Computed values

La2PtSi2(010) surface (C2/m, monoclinic), 4.3 Å film
functional: SevenNet-0 (machine-learned potential)
surface energy: 0.92 J/m2